Computed values

formula, symmetry, system, theory, remark, result
Li2TlCl3, Immm, "(010) slab, d_slab = 7.7 Å", HSE06 hybrid DFT, -, computed band-gap energy 4.29 eV
Ca4IrO6, R-3c, "Ag_Ca center (8-fold site), substitution level 1/16", DFT (PBEsol), -, computed largest eigenvalue gap in the neighborhood of the Fermi level 2.100 eV; computed highest occupied to lowest unoccupied eigenvalue gap 0.000 eV
Pd4CuIn3, P4/mmm, "Cd_Pd center (8-fold site), substitution level 1/16", r2SCAN meta-GGA, -, a-axis length 3.253 Å; length of lattice vector c 12.61 Å; average of the 8 shortest interatomic distances from the doping site 2.949 Å; ΔV_atom/V_atom 1.684 %
Mg3Rh2Zn4, C2/m, "(100) slab, d_slab = 8.3 Å", BLYP, -, electron work function 3.01 eV
TaRuCu, I4mm, "Pt substituting for Ru, 1 in 9", optPBE-vdW, -, electronic density of states near the Fermi level (within about 0.4 eV) 0.644 states/eV per atom
Ba2YPd3Sb4, C222, "Li_Pd center (4-fold site), substitution level 1/9", r2SCAN meta-GGA, -, electronic density of states near the Fermi level (within about 0.4 eV) 0.289 states/eV per atom
NaLi2TeF, P4/mmm, -, PET-MAD-S 1.6 (machine-learned potential), -, B0 40 GPa
CsMnTe2, P-1, -, PBEsol+DMFT, -, maximum dynamically screened moment of a d shell in the paramagnetic state 4.326 Bohr magnetons; maximum instantaneous local moment of a d shell 4.407 Bohr magnetons
Hg3S2Se, Cc, "(010) slab, d_slab = 6.3 Å", r2SCAN meta-GGA, -, CBM depth below vacuum 4.59 eV
Mn3Ga, P63/mmc, "(10-10) surface, 13.2 Å film", HSE12s, not the ground state; doubtful: it includes the strain energy of another functional's geometry, surface energy per unit area 0.12 J/m²
ordered Ta0.375Nb0.625P, Amm2, "Ti_Nb center (site 3 of 4), substitution level 1/10", DFT-LDA, -, computed highest occupied to lowest unoccupied eigenvalue gap 0.000 eV
In2Ga5Sb7, I-4m2, "Si_Ga center (site 1 of 3), substitution level 1/10", DFT-LDA, doubtful: it includes the strain energy of another functional's geometry, substitutional energy 1.16 eV